DFT results

BaMgO6SrTe in No. 216, mobile electrons / HSE06+SOC / Seebeck coefficient at 900 K (doping 1e+18 per cm³) -510 μV/K / Seebeck coefficient at 900 K (doping 1e+19 per cm³) -314 μV/K / Seebeck coefficient at 900 K (doping 1e+20 per cm³) -137 μV/K